Calculated properties

Mo5As4 (110) surface in I4/m by RPBE → DFT-RPBE adsorption energy E_ads of H 0.11 eV
NbS2Cl2 in P-1 by r2SCAN+rVV10 → ΔE_f -1.28 eV/atom
Pd2ZnH2 in I4/mmm by DFT (PBE) → computed E_g 0.00 eV
H in Mo containing 10 ppm Ti at 250 °C by VASP (PBEsol) → migration energy E_m 0.112 eV, binding energy of the trapping center 0.204 eV, log₁₀ of the effective diffusivity D_eff in m²/s -8.156
NiInAsO6 (11-20) surface in P312 by r2SCAN+rVV10 → ionisation energy I at the semilocal level 8.22 eV, electron affinity at the semilocal level 6.65 eV
NiGeSb in Pca21 by DFT (r2SCAN) → net magnetization 0.00 μB/atom
LaBSe3 (100) surface in P21/c by r2SCAN+rVV10 → surface energy per unit area 0.44 J m⁻²
defect chalcopyrite ZnGa2Te4 in I-4, (103) surface by DFT (r2SCAN) → surface energy per unit area 0.40 J m⁻²